Computed values

aniline adsorbed on Si(100)-(2×1), with one Cl on each dimer atom, coverage 0.85 per nm², intact | rev-vdW-DF2//r2SCAN+rVV10 (remark: not checked against measurements) | adsorption energy (negative if bound) -0.35 eV
Mo(110) with adsorbed MoOF4 | optB88-vdW//rev-vdW-DF2 (remark: the same calculation in rev-vdW-DF2 missed its lab check) | adsorption energy E_ads (negative = bound) -3.70 eV | formation energy ΔEf with respect to solid molybdenum and gaseous HF, H2O and H2 -5.35 eV
adsorbed TiI4 on hydroxylated anatase-TiO2(001), 4.7 terminal OH/nm², coverage 0.78 per nm², intact | r2SCAN+rVV10 (remark: not checked against measurements; the real surface's reconstruction is left out) | adsorption energy (negative if bound) -0.85 eV
GaEt3 adsorbed on hydroxylated monoclinic ZrO2(-111), with 4.5 bridging OH per nm², coverage 0.75 per nm², intact | rev-vdW-DF2//r2SCAN+rVV10 (remark: not checked against measurements; a bond of the surface opens) | adsorption energy (negative if bound) -1.23 eV
CH3CH2SH on clean Ti(0001), coverage 0.84 per nm², intact | rev-vdW-DF2 (remark: the same calculation in r2SCAN+rVV10 missed its lab check; the program warned about an electronic state; at best metastable, as a reacted form is lower in r2SCAN+rVV10) | adsorption energy (negative if bound) -1.62 eV
SiH4 adsorbed on α-quartz SiO2(10-10) with 7.6 vicinal silanols per nm², coverage 0.76 per nm², intact | CCSD(T)-corrected RPA+rSE//r2SCAN+rVV10 (remark: not checked against measurements) | adsorption energy (negative if bound) -0.18 eV
ZrCl4 adsorbed on θ-TaN(0001), with a full layer of NH in the places of the next N, coverage 1.12 per nm², intact | r2SCAN+rVV10 (remark: not checked against measurements; an idealized termination) | adsorption energy (negative if bound) -1.55 eV
CH2CCHCCH adsorbed on the Al-terminated RuAl(100) surface | RPBE//rev-vdW-DF2 (remark: the same calculation in rev-vdW-DF2 missed its lab check) | adsorption energy E_ads (negative = bound) -1.78 eV | ΔEf [CH4(g)/H2(g) reference] 7.87 eV